Calculated properties

Crystal  Symmetry  Method  Effective mass of electrons [m0]  experiment
Gd2GeCl2  P-3m1  r²SCAN+rVV10  0.38  -
open-framework Si (Si24)  -  DFT-r2SCAN  0.32  Si (phase not stated): electron mass = 0.19 m_e (lowest value of the anisotropic mass)
TaTcS4  Pm  r²SCAN+rVV10  3.30  -
Cd4BeSe5  I-4  r²SCAN+rVV10  0.14  -
RbK2MoO4  Fmm2  r²SCAN+U  3.50  -
Nd2Mo2O7  I4_1/a  r²SCAN+U  1.70  -
Sr4GeAs4  P-43n  r²SCAN+rVV10  1.10  -
RbAg2TeBr8  P-1  r²SCAN+rVV10  3.40  -
C22H18Br4O4  C2/m  r²SCAN+rVV10  0.93  -
Na2HfSi4O11  C2/c  DFT-r2SCAN  0.53  -
BaMoN3  C2/m  DFT-r2SCAN  2.50  -
Tl3SrMn2Cl9  P-3m1  r²SCAN+U+rVV10  0.55  -
NaPbVCl6  P312  r²SCAN+U+rVV10  19.00  -
C16H10ClCuN5O  P-1  r²SCAN+rVV10  2.80  -
KNaOsBr6  P-31c  r²SCAN+rVV10  19.00  -
LuB12H12  C2/c  DFT-r2SCAN  1.40  -
RbLi2AsS4  I-42m  DFT-r2SCAN  0.68  -
TlPdF3  Pm-3m  DFT-r2SCAN  1.10  -
Pb2HgNpO8  Cmmm  DFT-r2SCAN  1.50  -
Ba2FeTiO6  Fm-3m  r²SCAN+U  2.00  -
Sr2HgO2Br2  C2/m  DFT-r2SCAN  0.51  -
BiO(NO3)  Pcca  r²SCAN+rVV10  1.60  -
C5H12O4  I-4  r²SCAN+rVV10  0.84  -
K2EuTa5O15  Pbam  DFT-r2SCAN  29.00  -